Computed values

potassium zinc tungsten oxide K2Zn2W3O12 (#146) by DFT-r2SCAN → mean atomic volume 16.0 Å^3/atom